With DFT-LDA, we obtain for a rutile cell of 8 TiO2 formula units with 2 Ti replaced with Sc and 1 O atom removed (lowest-energy ordering sampled, (001) thin film, biaxial misfit strain of -2%, Imm2 structure) (remark: not checked against measurements) a strain-induced energy change ΔE from the zero-stress state of 24.3 meV per formula unit and a mean in-plane stress (positive for tension) of -6.4 GPa.
With DFT-LDA, we obtain for SrTiO3 (perovskite, 4 f.u. cell, 1 Zr in place of Ti) (coherently strained (110) film, biaxial ε_∥ = 0%, P1 symmetry) (remark: not checked against measurements; for one orientation of the dopants) a strain-induced energy change ΔE from the zero-stress state of 4.5 meV per formula unit and a mean in-plane stress (positive for tension) of -0.9 GPa.
Calculations on perovskite SrTiO3 with 1 Hf for Ti in 4 formula units ((001) film at +3% biaxial strain, space group P2) with r2SCAN+rVV10 (remark: not checked against measurements; for one orientation of the dopants) yield a strain-induced energy change ΔE from the zero-stress state of 91.5 meV per formula unit and a mean in-plane stress (positive for tension) of 6.5 GPa.
With GGA-PBEsol, we obtain for a rutile cell of 8 TiO2 formula units with 2 Ti replaced with Y and 1 O atom removed (lowest arrangement found, (110) film clamped to the lattice of SnO2, space group Imm2) (remark: not checked against measurements; for one orientation of the dopants) a strain-induced energy change ΔE from the zero-stress state of 29.0 meV per formula unit, a mean in-plane stress (positive for tension) of 6.5 GPa, an in-plane film strain due to the basal lattice mismatch (positive if tensile) of 0.45 % and a c-parameter misfit strain imposed on the film plane (+ tensile, − compressive) of 2.93 %.